crystal & space group & method & result \\
\hline
zinc-blende CdS & F-43m & PET-OMat-S (machine-learned potential) & relative energy vs. the wurtzite polymorph 1.19 meV/atom \\
scandium indium nitride (ScInN$_2$) & No. 160 & HSEsol & theoretical VBM–CBM gap 2.3 eV \\